## hydroxylated monoclinic HfO2(-111), with 2.3 terminal OH and 2.3 bridging OH per nm², C atom (bonded to 2 F and 2 C; one of 4 alike) of intact adsorbed octafluorocyclobutane, coverage 0.76 per nm²
HSE06 ΔSCF on r²SCAN+rVV10 geometries results
remark: not checked against measurements
core-level C 1s binding-energy shift (relative to C bonded to 2 F and 2 C in gaseous C4F8): -0.45 eV